DFT results

Compound; Space group; Method; Result
Li2 Nb1 O3; C2/m; r²SCAN; "electrons per atom (filled shells, Nb 4d) 3.0; band centre from the valence band top (filled shells, Nb 4d) -4.83 eV; electrons per atom (filled shells, O 2p) 5.0; band centre from the valence band top (filled shells, O 2p) -4.97 eV"
Na1 O6 Sb1 W1; Imma; r²SCAN; "electrons per atom (filled shells, O 2p) 5.0; band centre from the valence band top (filled shells, O 2p) -2.23 eV"
Ce1 Cs1 I4; C2/c; r2SCAN+U; "electrons per atom (filled shells, Cs 5p) 6.0; band centre from the valence band top (filled shells, Cs 5p) -7.60 eV; electrons per atom (filled shells, Ce 5d) 1.7; electrons per atom (filled shells, Ce 4f) 1.2; band centre from the valence band top (filled shells, Ce 4f) -0.46 eV; electrons per atom (filled shells, I 5p) 5.4"
I4 Li1 Pb1 Tl1; P2₁/m; r2SCAN+rVV10; "electrons per atom (filled shells, Tl 6s) 2.0; band centre from the valence band top (filled shells, Tl 6s) -3.94 eV; electrons per atom (filled shells, Tl 6p) 0.9; electrons per atom (filled shells, Pb 6s) 2.0; band centre from the valence band top (filled shells, Pb 6s) -7.04 eV; electrons per atom (filled shells, Pb 6p) 1.5"
Bi2 Ru1 Zr4; I4/mcm; r²SCAN; "electrons per atom (filled shells, Zr 4d) 3.0; band centre from the Fermi level (filled shells, Zr 4d) -1.95 eV; electrons per atom (filled shells, Ru 4d) 7.2; band centre from the Fermi level (filled shells, Ru 4d) -2.84 eV; electrons per atom (filled shells, Bi 6s) 1.7; band centre from the Fermi level (filled shells, Bi 6s) -11.21 eV"
Ag1 Ga2 In1 Sc4; R3̄m; r²SCAN; "electrons per atom (filled shells, In 5p) 2.4; band centre from the Fermi level (filled shells, In 5p) -2.72 eV; electrons per atom (filled shells, Ga 4s) 1.3; band centre from the Fermi level (filled shells, Ga 4s) -6.57 eV; electrons per atom (filled shells, Ga 4p) 2.7; band centre from the Fermi level (filled shells, Ga 4p) -2.41 eV"
Ti8Mo2Ir; C2/m; r²SCAN; "electrons per atom (filled shells, Ti 3d) 2.9; band centre from the Fermi level (filled shells, Ti 3d) -1.47 eV; electrons per atom (filled shells, Mo 4d) 5.5; band centre from the Fermi level (filled shells, Mo 4d) -1.89 eV; electrons per atom (filled shells, Ir 5d) 7.9; band centre from the Fermi level (filled shells, Ir 5d) -3.53 eV"
Ga1 Li1 Ni1 Zn1; F4̄3m; r²SCAN; "electrons per atom (filled shells, Ga 4p) 3.1; band centre from the Fermi level (filled shells, Ga 4p) -3.20 eV"
Fe1 Nb1 Pd6; P4/mmm; r²SCAN; "electrons per atom (filled shells, Nb 4d) 4.0; band centre from the Fermi level (filled shells, Nb 4d) -3.47 eV; electrons per atom (filled shells, Fe 3d) 6.3; band centre from the Fermi level (filled shells, Fe 3d) -4.03 eV; electrons per atom (filled shells, Pd 4d) 9.3; band centre from the Fermi level (filled shells, Pd 4d) -3.35 eV"
Ge6 Tm4 Zn5; Cmc2₁; r²SCAN; "electrons per atom (filled shells, Tm 5d) 2.3; band centre from the Fermi level (filled shells, Tm 5d) -3.32 eV; electrons per atom (filled shells, Zn 3d) 9.9; band centre from the Fermi level (filled shells, Zn 3d) -8.12 eV; electrons per atom (filled shells, Ge 4s) 1.5; band centre from the Fermi level (filled shells, Ge 4s) -9.31 eV"
Al2 Hf1 La1 Pd4; P6̄m2; r²SCAN; "electrons per atom (filled shells, La 5d) 2.0; band centre from the Fermi level (filled shells, La 5d) -2.37 eV; electrons per atom (filled shells, La 4f) 0.2; band centre from the Fermi level (filled shells, La 4f) -2.28 eV; electrons per atom (filled shells, Hf 5d) 2.8; band centre from the Fermi level (filled shells, Hf 5d) -2.84 eV"
Ga2 In2 Mg1 Sr1; P3̄m1; r²SCAN; "electrons per atom (filled shells, In 5s) 1.2; band centre from the Fermi level (filled shells, In 5s) -5.61 eV; electrons per atom (filled shells, In 5p) 2.4; band centre from the Fermi level (filled shells, In 5p) -3.04 eV; electrons per atom (filled shells, Ga 4s) 1.3; band centre from the Fermi level (filled shells, Ga 4s) -6.03 eV"
C12H30O24Sm2; P-1; r2SCAN+rVV10; "electrons per atom (filled shells, O 2p) 4.8; band centre from the valence band top (filled shells, O 2p) -3.08 eV"
Ag1 Sc1 Te2; R3m; r2SCAN+rVV10; "electrons per atom (filled shells, Ag 4d) 9.9; band centre from the valence band top (filled shells, Ag 4d) -4.43 eV; electrons per atom (filled shells, Sc 3d) 1.7; band centre from the valence band top (filled shells, Sc 3d) -2.61 eV; electrons per atom (filled shells, Te 5s) 1.8; band centre from the valence band top (filled shells, Te 5s) -11.35 eV"
Ba6 N1 Zn2; P2₁/c; r²SCAN; "electrons per atom (filled shells, Ba 5p) 6.0; band centre from the Fermi level (filled shells, Ba 5p) -14.33 eV; electrons per atom (filled shells, Zn 3d) 10; band centre from the Fermi level (filled shells, Zn 3d) -7.19 eV; electrons per atom (filled shells, N 2p) 4.8; band centre from the Fermi level (filled shells, N 2p) -2.18 eV"
Ir2 Si1 V1; P4/mmm; r²SCAN; "electrons per atom (filled shells, Ir 5d) 8.0; band centre from the Fermi level (filled shells, Ir 5d) -3.92 eV; electrons per atom (filled shells, V 3d) 3.8; band centre from the Fermi level (filled shells, V 3d) -1.88 eV; electrons per atom (filled shells, Si 3p) 2.8; band centre from the Fermi level (filled shells, Si 3p) -6.26 eV"
LaFeZr2N4; Cmcm; r²SCAN; "electrons per atom (filled shells, Zr 4d) 2.2; band centre from the Fermi level (filled shells, Zr 4d) -4.05 eV; electrons per atom (filled shells, N 2p) 4.1; band centre from the Fermi level (filled shells, N 2p) -4.28 eV"
Ag4 Ba3 Mg7; C2/m; r²SCAN; "electrons per atom (filled shells, Ba 5p) 6.0; band centre from the Fermi level (filled shells, Ba 5p) -13.99 eV; electrons per atom (filled shells, Ag 4d) 9.9; band centre from the Fermi level (filled shells, Ag 4d) -5.08 eV"
Mo1 Rh4 Ti5; P4/mmm; r²SCAN; "electrons per atom (filled shells, Ti 3d) 2.8; band centre from the Fermi level (filled shells, Ti 3d) -2.52 eV; electrons per atom (filled shells, Mo 4d) 5.5; band centre from the Fermi level (filled shells, Mo 4d) -1.93 eV; electrons per atom (filled shells, Rh 4d) 8.3; band centre from the Fermi level (filled shells, Rh 4d) -3.55 eV"
Cu1 La3 O1; Pnma; r²SCAN; "electrons per atom (filled shells, La 5d) 2.1; band centre from the Fermi level (filled shells, La 5d) -1.61 eV; electrons per atom (filled shells, La 4f) 0.1; band centre from the Fermi level (filled shells, La 4f) -2.06 eV; electrons per atom (filled shells, Cu 3d) 9.6; band centre from the Fermi level (filled shells, Cu 3d) -3.25 eV"
La2Pd9Al16; Immm; r²SCAN; "electrons per atom (filled shells, La 5d) 2.2; band centre from the Fermi level (filled shells, La 5d) -2.29 eV; electrons per atom (filled shells, La 4f) 0.2; band centre from the Fermi level (filled shells, La 4f) -1.81 eV; electrons per atom (filled shells, Pd 4d) 9.3; band centre from the Fermi level (filled shells, Pd 4d) -4.22 eV"
Ru2 Sb1 Te3; Pm; r²SCAN; "electrons per atom (filled shells, Te 5s) 1.8; band centre from the Fermi level (filled shells, Te 5s) -11.87 eV; electrons per atom (filled shells, Te 5p) 4.0; band centre from the Fermi level (filled shells, Te 5p) -3.72 eV"
C₁₀H₁₇BN₄O₅; P2₁; r2SCAN+rVV10; "electrons per atom (filled shells, O 2p) 4.7; band centre from the valence band top (filled shells, O 2p) -3.40 eV; electrons per atom (filled shells, N 2p) 3.6; band centre from the valence band top (filled shells, N 2p) -4.64 eV"
Au2 Hf1 Zn8; Immm; r²SCAN; "electrons per atom (filled shells, Hf 5d) 4.1; band centre from the Fermi level (filled shells, Hf 5d) -2.42 eV; electrons per atom (filled shells, Au 5d) 9.7; band centre from the Fermi level (filled shells, Au 5d) -5.23 eV; electrons per atom (filled shells, Zn 3d) 10; band centre from the Fermi level (filled shells, Zn 3d) -7.81 eV"
As2 Hf1 Nb1 Si2; P4mm; r²SCAN; "electrons per atom (filled shells, Hf 5d) 3.2; band centre from the Fermi level (filled shells, Hf 5d) -2.87 eV; electrons per atom (filled shells, Nb 4d) 4.4; band centre from the Fermi level (filled shells, Nb 4d) -2.88 eV; electrons per atom (filled shells, Si 3p) 2.8; electrons per atom (filled shells, As 4s) 1.6"
Nb3 Ni6 Ta4; R3̄m; r²SCAN; "electrons per atom (filled shells, Ta 5d) 4.1; band centre from the Fermi level (filled shells, Ta 5d) -2.50 eV; electrons per atom (filled shells, Nb 4d) 4.4; band centre from the Fermi level (filled shells, Nb 4d) -2.26 eV; electrons per atom (filled shells, Ni 3d) 8.7; band centre from the Fermi level (filled shells, Ni 3d) -2.44 eV"
K1 O12 Ta3 Te2; Pbcm; r²SCAN; "electrons per atom (filled shells, Te 5p) 1.8; band centre from the valence band top (filled shells, Te 5p) -4.18 eV; electrons per atom (filled shells, O 2p) 4.9; band centre from the valence band top (filled shells, O 2p) -2.48 eV"
Ag1 Cl4 K1 Na2; Cmcm; r2SCAN+rVV10; "electrons per atom (filled shells, K 3p) 6.0; band centre from the valence band top (filled shells, K 3p) -12.09 eV; electrons per atom (filled shells, Ag 4d) 9.9; band centre from the valence band top (filled shells, Ag 4d) -1.81 eV; electrons per atom (filled shells, Cl 3p) 5.7; band centre from the valence band top (filled shells, Cl 3p) -1.91 eV"
Rh1 Sb1 Te1; P2₁3; r²SCAN; "electrons per atom (filled shells, Rh 4d) 8.4; band centre from the valence band top (filled shells, Rh 4d) -2.54 eV; electrons per atom (filled shells, Sb 5s) 1.7; band centre from the valence band top (filled shells, Sb 5s) -9.14 eV; electrons per atom (filled shells, Sb 5p) 3.1; band centre from the valence band top (filled shells, Sb 5p) -3.07 eV"
LaAu8Ga4; I4/mmm; r²SCAN; "electrons per atom (filled shells, La 5d) 2.2; band centre from the Fermi level (filled shells, La 5d) -3.14 eV; electrons per atom (filled shells, La 4f) 0.2; band centre from the Fermi level (filled shells, La 4f) -2.77 eV; electrons per atom (filled shells, Au 5d) 9.6; band centre from the Fermi level (filled shells, Au 5d) -4.83 eV"
C₆H₁₅Cl₂N; P1̄; r2SCAN+rVV10; "electrons per atom (filled shells, Cl 3p) 5.4; band centre from the valence band top (filled shells, Cl 3p) -1.16 eV"
Ga5 Ir2 Sr5; C2/m; r²SCAN; "electrons per atom (filled shells, Ir 5d) 8.4; band centre from the Fermi level (filled shells, Ir 5d) -2.44 eV; electrons per atom (filled shells, Ga 4s) 1.5; band centre from the Fermi level (filled shells, Ga 4s) -6.15 eV; electrons per atom (filled shells, Ga 4p) 2.5; band centre from the Fermi level (filled shells, Ga 4p) -1.89 eV"